{"formula": "OH-terminated amorphous InGaZnO4 (6.9 OH nm⁻²)", "case": "surface Ga atom (bonded to 3 O, and to F of the adsorbate; 1.5 Å below the adsorbate-free surface's top heavy atom) beside reacted NF3 (split into FNO (with O from the slab, with no bond to the surface), F (on Ga and Zn) and F (on Ga)), coverage 0.86 per nm²", "xc": "r2SCAN ΔSCF on r2SCAN+rVV10 geometries", "remark": "its lab check passed, but had no case like this; one small patch, and a learned potential made the glass; the surface is metastable, as it has a lower form; other products may be lower", "Ga 2p3/2 relative binding energy (substrate line set to zero) [eV]": 0.77, "Ga 2p3/2 initial-state shift vs. the substrate line [eV]": 0.20, "Ga 2p3/2 XPS shift due to final-state effects, measured from the substrate's own peak [eV]": 0.57}